Computed values

GGA-PBEsol predicts that Cr at the Σ3 (111)[1-10] symmetric tilt grain boundary in fcc Cu (one solute atom per 0.66 nm²) (remark: the same calculation in r2SCAN missed its lab check) has a segregation energy from a substitutional site in bulk Cu (negative if bound) (most stable site) of 0.03 eV. r²SCAN predicts that As at the Cu/TiN coincidence phase boundary with (111) planes facing each other and N-terminated TiN (solute occupying an Cu site 0.8 Å from the interface plane, one per 0.66 nm², surface cells matched 4:3, rotated by 30°, TiN strained -2.4% and -2.4%) (remark: not checked against measurements; an idealized interface, with no sites tried inside the TiN) has a segregation energy from a substitutional site in bulk Cu (negative if bound) of 0.71 eV.